crystal	space group	case	functional	computed band gap [eV]	measured
V4MoW3	Fmmm, orthorhombic	-	DFT-HSE06	0.00	-
Zr4TiGa	P4/mmm, tetragonal	-	DFT-PBEsol	0.00	-
MgCdSi2Sb2As2	C2, monoclinic	-	mBEEF	1.04	-
Al2CTe	I-42d, tetragonal	-	DD-r2SCANH	1.63	-
NaAuHPS4	P1, triclinic	-	DFT-PBEsol	2.33	-
Na2HgSe2	I4/mmm, tetragonal	+1.6% biaxial strain in the (001) plane	evGW0@PBEsol	2.78	-
cooperite (platinum monosulfide)	-	-	revTPSS	0.54	optical gap = 0.8 eV (tetragonal, B17, polycrystal)
Li2ScO6Cl	R-3, rhombohedral	-	DFT-HSE06	3.63	-
HfZrSe2Te2	P-3m1, trigonal	+1% biaxial strain in the (0001) plane, other dimensions held	HSE06+D3(BJ)	0.00	-
Ba3CaS4	P4/mmm, tetragonal	on the lattice of Ba3CaSe4	GLLB-SC	4.76	-
Mg4SeTe3	R3m, rhombohedral	-2.4% biaxial strain in the (0001) plane	DFT-HSE06	2.75	-
silver niobium oxide	P4mm, tetragonal	-	DFT-PBEsol	1.41	AgNbO3 (phase not stated): band gap = 2.9 eV
C40 chromium disilicide	P6222, hexagonal	-2.4% uniaxial strain along [0001]	PBE0-1/3	2.72	unstrained CrSi2 (C40, P6222): band gap = 0.35 eV (single crystal)
K2LiYI6	R3	-	GW (G0W0@r2SCAN)	5.65	-
Bi2O2Se	I4/mmm	+4.5% shear strain between [001] and [110]	PBE0	1.83	-
PtSn3S8	R-3m, rhombohedral	-	WC	0.88	-